| crystal | system | theory | remark | segregation energy from a substitutional site in bulk MoSi2 (negative if bound) (most stable site) [eV] |
|---|---|---|---|---|
| S on the Si site at the (103)[010] symmetric tilt grain boundary in C11b MoSi2 | A = 0.99 nm² per solute | DFT (PBEsol) | not checked against measurements | -0.24 |